Computed values

Cu(111) with Cr in a quarter of its top layer
functional: r2SCAN+rVV10
remark: the added element's arrangement is assumed
WF: 4.65 eV